| Compound | Space group | Case | Method | Remark | Result |
|---|---|---|---|---|---|
| AsSb₃ | Cm | +0.5% equibiaxial strain in (100) | rVV10 | doubtful | mean density of states in a window of roughly ±0.2 eV centred on EF 0.075 states/eV per atom |
| ε-titanium(II) hydride | - | +1% equibiaxial strain in (110) | WC | - | mean density of states in a window of roughly ±0.2 eV centred on EF 0.411 states/eV per atom; mean Fermi speed 2.264 10⁵ m/s |
| Pb2ZrHfO6 | Pmm2 | +2% biaxial strain in the (001) plane, other dimensions held | MACE-MPA-0 (machine-learned potential) | - | strain energy per atom 11.55 meV per atom; avg. in-plane stress (+ = tension) 5.911 GPa |
| ordered ZnS₀.₅Se₀.₅ | P4̄m2 | - | GW (G0W0 from PBE) | - | calculated band gap 2.5 eV |
| Ba₂SnVO₆ | P4/mmm | - | PET-OMat-S (machine-learned potential) | without LO-TO splitting | highest optical phonon frequency at Γ 685 1/cm |
| AgCu₄PdSn₂ | R3m | - | DFT-PBE | - | cell volume per atom 16 Å³/atom |
| Cu2WS4 | - | sheet, +1% biaxial strain in its plane | DFT-HSE06 | - | calculated band gap 2.3 eV |
| Fe₃Co₂Ni₇ | P4̄m2 | -1.2% equibiaxial strain in (001) | DFT-PBEsol | - | cell volume per atom 10 Å³/atom |
| Pb4SnTe5 | C2/m | -0.5% biaxial strain in the (100) plane | DFT-PBEsol | - | directionally averaged hole effective mass (harmonic mean) 0.080 m₀; strain energy per atom 0.427 meV per atom; avg. in-plane stress (+ = tension) -0.390 GPa |
| Al3Ga3WO12 | R3 | - | optB86b-vdW | - | E_form -2.5 eV atom⁻¹ |
| ordered Ge₀.₅Si₀.₅O₂ | P2/c | - | DFT-PBE | - | calculated lowest direct bandgap 2.911 eV |
| MoTi | Pm-3m | on the lattice of NbTi | DFT-PBEsol | - | mean NN distance 2.791 Å; average Mo-site bond length (8 nearest neighbors) 2.791 Å |
| TiTa₃Co₈ | P3m1 | - | DFT-PBEsol | - | mean density of states in a window of roughly ±0.4 eV centred on EF 1.416 states/eV per atom |
| Sn₂CSi₅ | Cmm2 | - | DFT-PBE | - | density 3.897 g/cm3; mean NN distance 2.224 Å; lattice parameter a 7.650 Å; lattice constant b 7.817 Å; c lattice constant 5.556 Å; average C-site bond length (4 nearest neighbors) 2.160 Å |
| Sc₃GaSi | Pm3̄m | - | PET-OMAD-S (machine-learned potential) | - | lowest optical phonon frequency at Γ (imaginary shown as negative) 19.54 1/cm |
| TiMoCoAl5 | P4/mmm | - | EAM (force field) | - | cell volume per atom 16 Å³/atom |
| NiAs-type BaO | P63/mmc | +1% biaxial strain in the (0001) plane | DFT-PBE | - | cell volume per atom 21 Å³/atom |
| MgMnTe2 | Cm | - | DFT-HSE06 | - | largest atomic spin magnetic moment 4.433 Bohr magnetons |
| BaPbTi₂O₆ | Fm3̄m | - | DFT-PBEsol | - | K0 185 GPa |
| ordered AlP₀.₅As₀.₅ | P3m1 | +2% strain applied along the [0001] axis | DFT-PBE | - | electron effective mass m* 0.34 m₀ |
| In3GaS4 | - | sheet, -1% biaxial strain in its plane | DFT-PBE | - | electron effective mass m* 0.27 m₀ |
| SnSi₂Ge₃ | Imm2 | - | DFT-r2SCAN | - | directionally averaged hole effective mass (harmonic mean) 0.114 m₀ |
| WReTe₄ | P6̄m2 | - | DFT (LDA) | - | mean density of states in a window of roughly ±0.2 eV centred on EF 0.597 states/eV per atom |
| Sc₄YN₅ | I4/mmm | - | DFT-r2SCAN | - | lowest optical phonon frequency at Γ (imaginary shown as negative) 111.6 1/cm |